As measured, Ti2O3 (R-3c) has a work function of 3.9 eV (single crystal, (10-12) face, UHV cleaved). PBEsol predicts that the (10-11) surface of corundum-type Ti2O3 (R-3c) (8.3 Å film) has a workfunction of 3.54 eV. BLYP gives a (110) slab of C1b MnPtSb (6.6 Å slab) a workfunction of 4.24 eV.